DFT results

Q: What does r2SCAN give for S$_{O}$ in RuLaBa$_2$O$_6$ (space group R-3) (1/18 substitution) (remark: not the ground state)?
A: The total spin magnetic moment of the cell is 9 μB and the maximum site-projected spin moment is 1.812 μB.

Task: estimate the PBEsol result for Ca$_{Y}$ in Y$_2$SrO$_4$ (space group Fd-3m) (1/8 substitution) (remark: doubtful: the moment doesn't fit the electron count, so bands are partly filled on this k-mesh).
Answer: total spin magnetic moment of the cell 0.778 μB and maximum site-projected spin moment 0.092 μB

Task: estimate the SCAN result for a neutral Al-on-Nb antisite in AlNbO4 (space group F-43m) (24-atom cell).
Answer: total spin magnetic moment of the cell 2 μB and maximum site-projected spin moment 0.277 μB

Task: estimate the r2SCAN+rVV10 result for Mo$_{Zn}$ in stannite ZnCu$_2$GeS$_4$ (1/5 substitution).
Answer: total spin magnetic moment of the cell 2 μB and maximum site-projected spin moment 1.036 μB